Task: estimate the rigid-ion Morse (force field) result for the (001) surface plane of lithium aluminate (LiAlO<sub>2</sub>) [P4<sub>1</sub>2<sub>1</sub>2] (film thickness 7.8 Å).
Answer: surface energy 2.01 J/m2

Task: estimate the PET-OMat-S (machine-learned potential) result for a RuNiGe<sub>2</sub>(110) slab [P4/mmm] (film thickness 8.5 Å).
Answer: surface energy 0.68 J/m2

Q: What does LDA give for a B20 cobalt monosilicide(001) slab [P2<sub>1</sub>3] (film thickness 6.6 Å) (remark: doubtful: it includes the strain energy of another functional's geometry)?
A: The surface energy is 2.35 J/m2.

Task: estimate the MACE-MPA-0 (machine-learned potential) result for a TaMo(010) slab [Cmmm] (film thickness 7.0 Å).
Answer: surface energy 2.72 J/m2